Calculated properties

magnesium at the sigma-3 (110) CSL twist boundary of body-centred cubic Mo, areal solute density 1/0.84 nm⁻²
functional: RPBE
remark: the same calculation in r2SCAN missed its lab check
energy change on moving the solute from a substitutional site in bulk Mo to the most stable segregation site: 0.05 eV